According to HSE06, S1 Sc3 Zn1 (Pm-3m) has a formation energy of -0.78 eV/atom.

According to r2SCAN, ordered Ge₀.₅Sn₂.₅C (R3m) has a wavenumber of the lowest-lying optical phonon at the Brillouin zone centre (negative if imaginary) of 11.29 cm-1.